splitting of an adsorbed H₂ molecule into 2 H adatoms on H-precovered Ir(211), initial H coverage 9.1 nm⁻², cell cross-section 1.09 nm^2 / r2SCAN+rVV10//rev-vdW-DF2 (remark: the same calculation in rev-vdW-DF2 missed its lab check on clean surfaces' barriers; a stray imaginary mode, so a lower structure may lie near; the saddle is mainly another motion than the bond's breaking) / activation energy (E_a) relative to the adsorbed reactant state: 0.04 eV / reverse activation barrier from the separately adsorbed products: 1.14 eV / transition-state energy relative to the gas-phase reactant: -0.03 eV
CHCHO(a) → HCO(a) + CH(a) on the rhodium (100) surface / RPBE//rev-vdW-DF2 / activation energy (E_a) relative to the adsorbed reactant state: 1.10 eV
the reaction Al(N(CH3)2)3F* → Al(N(CH3)2)2F* + N(CH3)2* on Al/Ru-terminated RuAl(110) / optB88-vdW//rev-vdW-DF2 (remark: the same calculation in rev-vdW-DF2 missed its lab check) / activation energy (E_a) relative to the adsorbed reactant state: 0.30 eV
reaction Me-amd* → CH3NC(CH3)NCH2* + H* on Ru(10-15) precovered with 3.0 O per nm², 1.35 nm² cell, Me-amd: N,N'-dimethylacetamidinate / RPBE//rev-vdW-DF2 / activation energy (E_a) relative to the adsorbed reactant state: 0.58 eV / reverse activation barrier from the separately adsorbed products: 0.01 eV / ΔE_TS relative to the clean surface (gas-phase reference for both): 0.26 eV
elementary step SiH₃Cl(ads) → SiH₃(ads) + Cl(ads) on NiSi(111) terminated by both Ni and Si, at a 1-dimethylamino-2-propoxide precoverage of 1.9 nm⁻², 1.54 nm² cell, dmap: 1-dimethylamino-2-propoxide / r2SCAN+rVV10//rev-vdW-DF2 (remark: the same calculation in rev-vdW-DF2 missed its lab check on clean surfaces' barriers; the layer has a lower arrangement that the search missed; the barrier may be too low, as DFT didn't follow the whole path) / activation energy (E_a) relative to the adsorbed reactant state: 0.11 eV / reverse activation barrier from the separately adsorbed products: 1.26 eV / transition-state energy relative to the gas-phase reactant: -0.74 eV
Si₂H₆* → SiH₃SiH₂* + H* on Mo(321) precovered with 7.2 Cl/nm², cell cross-section 1.11 nm^2 / RPBE//rev-vdW-DF2 (remark: the layer rearranges into a higher form than its reference, and a lower one may exist; an adsorbed state may be short-lived; it may split as it lands; the reactant is unbound in this method, so this means little) / activation energy (E_a) relative to the adsorbed reactant state: 0.05 eV
the reaction AlH3(N(CH3)3)* → AlH2(N(CH3)3)* + H* on Al-terminated Al3Ti(110) precovered with 17.1 Al per nm², 1.4 nm² cell / rev-vdW-DF2 (remark: this method missed its lab check on clean surfaces' barriers; the saddle has no imaginary mode on a rigid slab) / activation energy (E_a) relative to the adsorbed reactant state: 0.25 eV / transition-state energy relative to the gas-phase reactant: -0.66 eV / ΔE_TS relative to the clean surface (gas-phase reference for both): 0.74 eV
reaction Al(CH3)(Cp)* → Al(CH3)* + (Cp)* on Al/Cu-terminated θ-CuAl2(101) / optB88-vdW//rev-vdW-DF2 (remark: the same calculation in rev-vdW-DF2 missed its lab check) / activation energy (E_a) relative to the adsorbed reactant state: 0.22 eV
the reaction Si3H8* → SiH3SiH2* + SiH3* on Si-terminated CoSi2(111) precovered with 3.4 acac per nm², 1.49 nm² cell, acac: acetylacetonate / RPBE//rev-vdW-DF2 (remark: the layer has a lower arrangement that the search missed; the barrier may be too low, as DFT didn't follow the whole path; the reactant is unbound in this method, so this means little) / activation energy (E_a) relative to the adsorbed reactant state: 2.18 eV
CH₃CH₂CH₂CH(ads) → CH₃CH₂CH₂C(ads) + H(ads) on Al-terminated Ni₂Al₃(10-11) / rev-vdW-DF2 (remark: this method missed its lab check) / activation energy (E_a) relative to the adsorbed reactant state: 1.33 eV
the reaction Al(CH3CH(CH2)CH3)(CH3O)* → Al(CH3O)* + CH3CH(CH2)CH3* on Al-terminated D023-ZrAl3(110) / optB88-vdW//rev-vdW-DF2 (remark: the same calculation in rev-vdW-DF2 missed its lab check) / activation energy (E_a) relative to the adsorbed reactant state: 0.95 eV
PH₂* → PH* + H* on the Mo/Si-terminated (110) surface of tetragonal MoSi₂ / RPBE//rev-vdW-DF2 (remark: the saddle is mainly another motion than the bond's breaking) / activation energy (E_a) relative to the adsorbed reactant state: 0.59 eV
the reaction Hf(NH3)Cl3* → Hf(HCl)(NH2)Cl2* on Hf/N-terminated HfN(100) / rev-vdW-DF2 (remark: this method missed its lab check) / activation energy (E_a) relative to the adsorbed reactant state: 1.67 eV
reaction Ni(EtCp)2* → Ni(EtCp)* + (EtCp)* on Al-terminated NiAl(100) / optB88-vdW//rev-vdW-DF2 (remark: the same calculation in rev-vdW-DF2 missed its lab check; DFT didn't follow the whole path) / activation energy (E_a) relative to the adsorbed reactant state: 0.33 eV / transition-state energy relative to the gas-phase reactant: -2.07 eV
reaction Al(CH3CH(CH2)CH3)2(dmap)* → Al(CH3CH(CH2)CH3)2* + dmap* on Al/Cu-terminated η2-CuAl(001) (axes b < c < a), dmap: 1-dimethylamino-2-propoxide / r2SCAN+rVV10//rev-vdW-DF2 (remark: the same calculation in rev-vdW-DF2 missed its lab check; the barrier may be far too high, as the path may not begin at the reactant's lowest pose) / activation energy (E_a) relative to the adsorbed reactant state: 1.74 eV / transition-state energy relative to the gas-phase reactant: -0.78 eV
the reaction Zr(N(CH3)2)3(Cp)* → Zr(N(CH3)2)2(Cp)* + N(CH3)2* on Si-terminated ZrSi2(021) (axes c < a < b) / r2SCAN+rVV10//rev-vdW-DF2 (remark: the same calculation in rev-vdW-DF2 missed its lab check) / activation energy (E_a) relative to the adsorbed reactant state: 0.39 eV / transition-state energy relative to the gas-phase reactant: -1.13 eV